DFT results

Q: What does DFT-r2SCAN give for monoclinic Pb3Zn2S3Se2 (Cm, #8) (lattice parameters set to Cd3Zn2S3Se2 values)?
A: The average nearest-neighbor distance ⟨dNN⟩ is 2.506 angstrom and the average distance from the Pb site to its 4 nearest neighbors is 2.960 angstrom.

Q: What does PET-OMAD-S (machine-learned potential) give for tetragonal Ag4AsI (I4/mmm, #139)?
A: The formation energy from the elements is 0.29 eV per atom.

Q: What does rVV10 give for h-BN (P6_3/mmc, #194) (remark: doubtful)?
A: The hole effective mass (harmonic mean over directions) is 0.962 m0.

Experiment gives BaTiO3 (P4mm) a band gap of 3.2 eV (undoped).
Q: What does DFT-PBEsol give for orthorhombic perovskite BaTiO3 (+3% [010] uniaxial strain)?
A: The computed band-gap energy is 2.29 eV.

Task: estimate the rSCAN result for rhombohedral ScBi2FeO6 (R3, #146).
Answer: magnetic moment 0.50 μ_B/atom

Task: estimate the DFT-PBEsol result for a free-standing 2D crystal of ordered CdS0.5Se0.5.
Answer: formation energy from the elements -0.38 eV per atom

Q: What does MACE-MPA-0 (machine-learned potential) give for tetragonal Cs2K3AgO2Te (P-4m2, #115)?
A: The V/N is 35.1 Å³ per atom.

Q: What does DFT-PBEsol give for tetragonal NaLaMn2O6 (P4/mmm, #123) (+1.6% strain along [110], no Poisson relaxation) (remark: not the ground state)?
A: The largest local magnetic moment (spin contribution) is 2.644 Bohr magnetons, the E_strain is 2.497 meV atom⁻¹ and the σ (uniaxial, tension positive) is 5.043 GPa.